At the r²SCAN level, BiInO₃ (R-3) shows a formation energy from the elements of -1.49 eV per atom.
According to SevenNet-0 (machine-learned potential), chalcopyrite-type ZnGeP₂ ((110) in-plane biaxial strain of -1%) has an energy relative to the unstrained structure of 1.311 meV atom⁻¹ and a ⟨σ∥⟩ (tension positive) of -1.028 GPa.
At the MS-PBEl level, MAX-phase Ta₂GaC ((0001) in-plane biaxial strain of -2.4%) shows a theoretical E_gap of 0.00 eV.
At the GGA-PBEsol level, Cs₂Na₃LiF₆ (C2) shows a theoretical E_gap of 5.91 eV.
At the PBEsol+DMFT level, MgTiIrGa (F-43m) shows a largest screened d-shell local moment in the paramagnetic phase of 0.045 Bohr magnetons and a largest instantaneous d-shell moment m_inst of 1.628 Bohr magnetons.
At the EAM (force field) level, Ta₃Pd₂ (I4/mmm) ((001) in-plane biaxial strain of +2%) shows an energy relative to the unstrained structure of 5.229 meV atom⁻¹ and a ⟨σ∥⟩ (tension positive) of 2.476 GPa.
At the GGA-PBEsol level, FePt2Pd (P4/mmm) (remark: not the ground state) shows a bulk modulus B0 of 231 GPa.
At the HISS level, Sn₃Ge₄C (P3m1) (P = 3 GPa) shows a theoretical E_gap of 0.00 eV.
At the GFN1-xTB (tight binding) level, kawazulite (Bi₂Te₂Se) (+1.5% axial strain in the [1-100] direction) shows an energy relative to the unstrained structure of 0.683 meV atom⁻¹ and a uniaxial tensile stress (negative in compression) of 0.526 GPa.
At the GFN1-xTB (tight binding) level, In4NP2As (P-4m2) shows a lowest optical-branch frequency at the BZ center (negative for an imaginary mode) of 24.58 cm-1.
According to GGA-PBEsol, Ca6Al2C (C2/m) (on the lattice of Ca6Al2O) has an average nearest-neighbor distance ⟨dNN⟩ of 2.561 Å and an avg. NN distance at the C site (6 neighbors) of 2.366 Å.
According to rev-vdW-DF2, InAlS3 (R3m) has a lowest optical-branch frequency at the BZ center (negative for an imaginary mode) of 50.90 cm-1.
At the GGA-PBEsol level, Nb₅Ni (Cmmm) ((001) in-plane biaxial strain of -2%) (remark: without LO-TO splitting) shows a highest phonon wavenumber at q = 0 (without LO–TO splitting) of 256 cm-1.
According to N12, ordered Ba₀.₅Sr₀.₅AgP (P-3m1) ((0001) in-plane biaxial strain of -1.2%) has a lowest optical-branch frequency at the BZ center (negative for an imaginary mode) of 84.32 cm-1.
According to CAM-B3LYP, CsSnGaF₆ (P1) (under uniaxial strain of -3.6% in the [001] direction, other dimensions fixed) (remark: doubtful: this method may have relaxed the cell to another structure than the given one) has a lowest optical-branch frequency at the BZ center (negative for an imaginary mode) of 21.82 cm-1.
At the r²SCAN level, ThO₂ (Fm-3m) (-2.25% axial strain in the [111] direction) shows an energy relative to the unstrained structure of 5.063 meV atom⁻¹ and a uniaxial tensile stress (negative in compression) of -4.809 GPa.
According to GGA-PBEsol, In3AlPAs3 (Cm) (remark: without LO-TO splitting) has a highest phonon wavenumber at q = 0 (without LO–TO splitting) of 382 cm-1.
At the HSE level, SrRuSi₃ (I4mm) (remark: doubtful: it includes the strain energy of another functional's geometry) shows a formation energy from the elements of -0.45 eV per atom.
According to r²SCAN, CaZrN₂ (R-3m) has an a of 3.314 Å, a unit-cell parameter c of 16.82 Å, a density of 4.961 g/cm^3, an average nearest-neighbor distance ⟨dNN⟩ of 2.318 Å, a shortest N–X distance (X in the first shell) of 2.259 Å and a distance from nitrogen to the furthest atom in its first coordination sphere of 2.495 Å.
According to r2SCAN+SOC, ZrRhPtPd (Pmmm) has an electronic density of states near the Fermi level (within about 0.2 eV) of 0.752 states/eV per atom and a Fermi velocity averaged over the Fermi surface of 3.343 10⁵ m/s.
At the PBE0 level, LiTiPtAl (F-43m) shows a theoretical Eg^dir of 2.851 eV.
At the MACE-MPA-0 (machine-learned potential) level, Ta₈Si₃C (P422) (remark: without LO-TO splitting) shows a highest phonon wavenumber at q = 0 (without LO–TO splitting) of 408 cm-1.
At the GGA-PBEsol level, ordered ZrMo₀.₅W₀.₅Ge₂Si₂ (C222) (remark: without LO-TO splitting) shows a highest phonon wavenumber at q = 0 (without LO–TO splitting) of 400 cm-1.
At the DFT-LDA level, AlRhF6 (R-3) (remark: doubtful) shows a harmonic average of the effective mass of holes over crystal directions of 7.739 m_0.
At the r2SCAN+D3(BJ) level, AsOF (Pna2₁) (+2% axial strain in the [001] direction) shows a theoretical Eg^dir of 4.705 eV.
According to r²SCAN, Sc₅Co₄Cu (P4/mmm) has an atomic volume of 15.3 Å^3/atom.
According to SevenNet-l3i5 (machine-learned potential), CaLiYIn (F-43m) (remark: without LO-TO splitting) has a highest phonon wavenumber at q = 0 (without LO–TO splitting) of 190 cm-1.
According to GGA-PBEsol, RbAgZrF₆ (P312) has an elastic stiffness c33 of 18.71 GPa, an elastic stiffness c44 of 9.24 GPa, a Poisson's ratio (Voigt–Reuss–Hill average) of 0.356, an isotropic aggregate VP of 2.840 km/s, a speed of sound (shear waves, polycrystal) of 1.343 km/s and a ΘD (elastic) of 165.6 K.
At the DFT-LDA level, AlBN₂ (P-4m2) shows an atomic volume of 7.9 Å^3/atom.
At the r2SCAN+SOC level, V₃Mo₂ (R-3m) shows an atomic volume of 14.1 Å^3/atom.
According to PET-OMat-S (machine-learned potential), Sr₂AuAs (R-3m) has a formation energy from the elements of -0.93 eV per atom.
According to r2SCAN+D4, Li₃GaP₂O₈ (C2/m) has a theoretical E_gap of 5.09 eV.